DFT results

Q: What does ωB97X-D3(BJ) give for the reactant complex (RC) of the protolysis WCl5(g) + H2O2(g) → W(OOH)Cl4(g) + HCl(g) (S = 1/2)?
A: The d(W–Cl) for the bond broken by the reaction is 2.35 Å, the tungsten-chlorine bond order from Mayer analysis for the bond that the reaction breaks is 0.96, the d(H–O) for the bond broken by the reaction is 0.98 Å, the hydrogen-oxygen bond order from Mayer analysis for the bond that the reaction breaks is 0.92, the r(W–O) for the bond made in the reaction is 2.29 Å and the bond order (Mayer) of the W–O bond formed on going from reactants to products is 0.37.